Sr4Se3S (space group Pm-3m) was studied in GGA-PBE (remark: doubtful: it includes the strain energy of another functional's geometry), where its mixing energy relative to SrSe and SrS in the Fm-3m structure equals 10.36 meV per atom.